compound & space group & method & calculated band gap E$_{g}$ [eV] \\
\hline
C$_{8}$H$_{28}$F$_{6}$N$_{2}$O$_{4}$V$_{2}$ & P-1, #2 & rVV10 & 1.47 \\